Computed values

bare monoclinic HfO2(-111), Ga atom (in C4H10Ga; bonded to 2 C, and to 2 O of the surface) of the adsorbed product of the step GaEt3 → GaEt2* + Et*, coverage 0.76 per nm² by r2SCAN+rVV10 (remark: the product may have lower forms) -> minimum Ga–C bond length 1.97 Å, Ga-C bond length (max) 1.98 Å, min. Ga-O bond length (to surface) 1.91 Å, longest Ga–O(surf) bond length 2.10 Å, z coordinate relative to the highest non-hydrogen atom of the slab without adsorbate 1.3 Å